Compound & Symmetry & Case & experiment & Method & Remark & Theoretical band gap [eV] \\
\hline
2H-WSe2 & P63/mmc & -1.5% uniaxial strain along [11-20] & unstrained WSe2 (layer-type, P63/mmc): band gap 1.2 eV & HSE06+D3(BJ) & - & 1.5 \\
antiperovskite K$_{3}$OBr & - & - & - & HSE06@PBE & - & 2.4 \\
tetragonal CaZnGe & P4/nmm & - & - & MS2 & - & 0.0 \\
tetragonal Pd$_{3}$Au & I4/mmm & -2.25% equibiaxial strain in (100) & - & HSE06 & - & 0.0 \\
VWRhPt & Pmmm & - & - & HSEsol & - & 0.0 \\
LaCuO2 & C2/m & - & - & r²SCAN & - & 2.8 \\
trigonal Cs$_{3}$FCl$_{2}$ & P$\bar{3}$m1 & - & - & r²SCAN & - & 5.6 \\
tetragonal RhPt$_{2}$Zn$_{4}$ & I4/mmm & - & - & OFR2 & - & 0.0 \\
tetragonal BaAg$_{2}$InSn & I$\bar{4}$m2 & - & - & HSE06 & - & 0.0 \\
orthorhombic Al$_{2}$SSe$_{2}$ & Imm2 & lattice fixed to that of Ga$_{2}$SSe$_{2}$ & - & WC & - & 2.2 \\
ScAg5Si & P4/mmm & - & - & r2SCAN+SOC & - & 0.0 \\
rhombohedral InScO$_{3}$ & R32 & lattice fixed to that of InGaO$_{3}$ & - & HISS & - & 5.9 \\
Ti3Ga & Pm-3m & - & - & revTPSS & - & 0.0 \\
orthorhombic Ba$_{4}$SeS$_{2}$Te & Pmmm & - & - & HSE06 & - & 2.7 \\
trigonal HfZr$_{3}$Se$_{6}$Te$_{2}$ & P3m1 & +0.75% equibiaxial strain in (0001) & - & HSE06+D3(BJ) & - & 0.0 \\
orthorhombic ordered AlP$_{0.25}$As$_{0.75}$ & Amm2 & under 2 GPa pressure & - & PBEsol & - & 1.1 \\
orthorhombic Zn$_{2}$HgSTe$_{2}$ & Imm2 & lattice fixed to that of Cd$_{2}$HgSTe$_{2}$ & - & evGW0@r2SCAN & - & 0.8 \\
hexagonal SrAl$_{2}$P$_{2}$ & P6$_{3}$/mmc & - & - & evGW@r2SCAN & - & 0.9 \\
triclinic MgHg$_{3}$Zn$_{2}$S$_{2}$Se$_{4}$ & P1 & - & - & HSE06 & - & 1.2 \\
Ge6SiC & R3m & +1% uniaxial strain along [0001] & - & HISS & - & 0.0 \\
orthorhombic CsPS$_{3}$ & Immm & - & - & B1WC & - & 3.1 \\
tetragonal Nb$_{6}$WZn & I4/mmm & - & - & r²SCAN & - & 0.0 \\
hexagonal BaIn$_{2}$ & P6$_{3}$/mmc & - & - & HSEsol+SOC & - & 0.0 \\
trigonal Ta$_{4}$W$_{5}$ & P$\bar{3}$m1 & - & - & TM & - & 0.0 \\
Ga3PSb2 & P3m1 & at 0.5 GPa & - & HSE06 & - & 0.0 \\
KLa2NbO6 & C2/m & +1% biaxial strain in the (001) plane & - & HSE06 & - & 5.3 \\
monoclinic Lu$_{4}$N$_{2}$O$_{3}$ & C2/m & lattice fixed to that of La$_{4}$N$_{2}$O$_{3}$ & - & PBEsol & - & 1.4 \\
K2CuF2Br2 & C2/m & - & - & HSE06 & doubtful: two programs disagree under PBEsol & 2.6 \\
trigonal Pd$_{2}$AgS$_{3}$ & P$\bar{3}$m1 & - & - & PBEsol & - & 0.0 \\
cubic Li$_{2}$CdIn & F$\bar{4}$3m & - & - & r²SCAN & - & 0.0 \\
orthorhombic Rb$_{2}$SnBrI$_{3}$ & Immm & lattice fixed to that of Cs$_{2}$SnBrI$_{3}$ & - & r²SCAN & - & 1.2 \\
WPt2Ni & I4/mmm & on the lattice of WRu2Ni & - & HSE06 & - & 0.0 \\